Crystal, Symmetry, System, Theory, Remark, Result
Si, "C2/m, No. 12", "neutral vacancy (site 2 of 4), calculated in a cell of 48 atoms", PBE, "doubtful: the moment doesn't fit the electron count, so bands are partly filled on this k-mesh", calculated ε(lowest unoccupied) − ε(highest occupied) 0.000 eV
ordered In0.5Ga0.5AlO3, "R3, No. 146", "substitutional nitrogen impurity at the oxygen site (site 1 of 2), 16.7% N doping", PBE0@PBE, -, calculated ε(lowest unoccupied) − ε(highest occupied) 2.393 eV; net magnetic moment of the simulation cell (spin only) 1 μ_B; largest atomic spin magnetic moment 0.264 μ_B
In4Sb3As, P-43m, "neutral In vacancy, 32-atom cell", LDA, -, calculated ε(lowest unoccupied) − ε(highest occupied) 0.000 eV
LiRuN, "P6_3mc, No. 186", "neutral antisite lithium on the ruthenium sublattice, +1.6% biaxial epitaxial strain on (0001) (ordered-phase indexing), 24-atom simulation cell", PBEsol, -, calculated ε(lowest unoccupied) − ε(highest occupied) 0.000 eV
ordered Zr0.5Ti0.5S2, "P-3m1, No. 164", "substitutional vanadium impurity at the titanium site, on 1 of 4 sublattice sites", r2SCAN+D3(BJ)-ATM, -, calculated ε(lowest unoccupied) − ε(highest occupied) 0.000 eV
Ge9Si11P, "P1, No. 1", dopants far apart, PBEsol, -, calculated ε(lowest unoccupied) − ε(highest occupied) 0.000 eV
löllingite (FeAs2), -, "substitutional iridium impurity at the iron site, on 1 of 8 sublattice sites", PBEsol, -, calculated ε(lowest unoccupied) − ε(highest occupied) 0.000 eV
ordered Ge0.5Si0.5O2, "C222_1, No. 20", "substitutional iron impurity at the silicon site, on 1 of 4 sublattice sites", HSE06, -, calculated ε(lowest unoccupied) − ε(highest occupied) 2.475 eV; net magnetic moment of the simulation cell (spin only) 4 μ_B; largest atomic spin magnetic moment 3.369 μ_B